We ran DFT (r2SCAN) on Ru7Nb3O20 (ruthenium niobium oxide) [Cmm2] and found that its shear modulus is 93 GPa and its Young's modulus is 245 GPa.
We ran a learned potential, on a structure that the potential relaxed and DFT didn't on KCu2VO5 (potassium copper vanadium oxide) [P4mm] and found that its volume by a learned potential, on a structure that it relaxed and DFT didn't is 13.87 Å³ per atom, its formation energy by a learned potential, on a structure that it relaxed and DFT didn't is -1.557 eV per atom and its energy above rivals by a learned potential, on a structure that it relaxed and DFT didn't is 141 meV per atom.
When Sn4TeSe7 [R3m] is calculated with r2SCAN+rVV10, the bulk modulus is 39 GPa.
We ran HSE06+D3 on Ca5Cd4O8(OH)F [P-3m1] and found that its calculated least direct gap is 3.66 eV, its calculated band gap with spin-orbit coupling is 3.66 eV, its density is 5.38 g/cm³ and its energy above competing phases is 22 meV/atom.
We ran DFT (r2SCAN) on the (001) face of Mg2Pt13Ag5 intermetallic [C2/m] (slab: large) and found that its adsorption energy of H2O by r2SCAN is -0.37 eV, its adsorption energy of NH3 by r2SCAN is -0.99 eV and its adsorption energy of H2O less that of NH3 by r2SCAN is 0.61 eV.
When Ba2HgO3 [Immm] is calculated with DFT (r2SCAN), the volume is 19.3 Å³ per atom.
We ran RPBE on the (11-21) face of hexagonal diiron phosphide and found that its adsorption energy of N by RPBE is -0.57 eV.
We ran DFT (r2SCAN) on the (310) face of BaCa4Cu2N4 (barium calcium copper nitride) [P4/ncc] and found that its surface energy is 0.85 J/m².